Ni₂Pd₃PtSi₃(010) surface [Amm2, #38], thickness t = 21.1 Å
functional: r²SCAN
work function: 4.69 eV

FeNi(101̄1) surface [R3̄m, #166], thickness t = 6.4 Å
functional: PBEsol
work function: 4.74 eV

CTa₂, slab cut parallel to the (112̄0) plane, roughly 8 Å in thickness, outermost Ta sites occupied by Nb
functional: r²SCAN
work function: 3.55 eV

Fe4Co [R-3m], (10-11) surface, 8.3 Å film
functional: PBEsol
remark: doubtful
work function: 4.70 eV

HfS₂Se₂Ti [Cm, #8], atomically thin sheet, layer count 2
functional: PBE+D3(BJ)
work function: 5.48 eV

AlGaScTa, slab cut parallel to the (110) plane, thickness ≈ 7 Å, indices referred to the ordered cell, Zn substituted for the outermost Al
functional: PBEsol
work function: 4.05 eV

Pt4S3Se4Te [Pm], sheet, 2 layers
functional: LDA
remark: doubtful
work function: 4.96 eV

C40 Ge₂Ta(0001) surface, thickness t = 9.0 Å
functional: PBEsol
work function: 4.40 eV

Hf₂S₁₀Zr₃, S-site As (As_{S}) (site 1 of 5) in a sheet, As doping level: 10%
functional: PBEsol
work function: 6.09 eV

β-O₂Sb(001) surface, thickness t = 6.5 Å
functional: revPBE
work function: 4.61 eV

HfSiTi(001) surface [Cmcm, #63], thickness t = 4.3 Å
functional: PBE
work function: 3.40 eV

Ca₃Cl₂Cu₂O₄(101) surface [I4/mmm, #139], thickness t = 11.5 Å
functional: r²SCAN
work function: 5.23 eV

S₄SnTi [C2/m, #12], atomically thin sheet, layer count 2
functional: LDA
work function: 6.51 eV

Cu₅Ni(100) surface [C2/m, #12], thickness t = 8.2 Å
functional: PBEsol
work function: 4.96 eV

C₂MnV(112̄0) surface [P6̄m2, #187], thickness t = 8.0 Å
functional: LDA
remark: doubtful
work function: 4.63 eV

Ag₃Pd(112̄0) surface [P6̄m2, #187], thickness t = 8.4 Å
functional: PBEsol
work function: 4.42 eV

orthorhombic B₄Fe(010) surface, thickness t = 7.9 Å
functional: r²SCAN
remark: doubtful
work function: 5.72 eV

Se₂W, W-site vanadium in a sheet, 1 out of 12
functional: LDA
work function: 5.49 eV

RuZr, slab cut parallel to the (110) plane, ca. 11 Å thick
functional: r²SCAN
work function: 4.22 eV

AlCuNi(112̄0) surface [P3m1, #156], thickness t = 5.3 Å
functional: PBEsol
work function: 4.31 eV

Al₃CuNi₂(010) surface [Cmmm, #65], thickness t = 18.4 Å
functional: PBEsol
work function: 4.70 eV

Ca₂MgPdPt(100) surface [Imm2, #44], thickness t = 8.7 Å
functional: PBE
work function: 3.23 eV

Ge₂HfPt(100) surface [Pmn2₁, #31], thickness t = 7.7 Å
functional: r2SCAN+rVV10
work function: 4.50 eV

hcp Cu(0001) surface, thickness t = 4.1 Å
functional: PBEsol
work function: 4.88 eV
lab value: Cu (fcc, Fm-3m): work function = 4.65 eV (polycrystal, photoelectric)

PtInGa [F-43m], (110) surface, 6.6 Å film
functional: WC
work function: 4.48 eV

FeSi-type GeRu(001) surface, thickness t = 7.2 Å
functional: LAK
work function: 4.53 eV

B2 RuTi(110) surface [Pm3̄m, #221], thickness t = 10.9 Å
functional: PBEsol
work function: 4.57 eV

Hf5CN4 [I4/m], (110) surface, 20.4 Å film
functional: r²SCAN
work function: 2.47 eV

TaN [P63/mmc], (10-10) surface, 12.5 Å film
functional: PBEsol
work function: 4.49 eV
lab value: TaN (phase not stated): work function = 4.3 eV (film, approximate, gate metal)

Ta2NbC3 [I4/mmm], (001) surface, 6.7 Å film
functional: PBEsol
work function: 3.67 eV

Mo₃W(0001) surface [R3̄m, #166], thickness t = 3.6 Å
functional: rSCAN
work function: 4.22 eV

Cu₃InO₂(0001) surface [R3̄m, #166], thickness t = 9.7 Å
functional: PBEsol
work function: 4.66 eV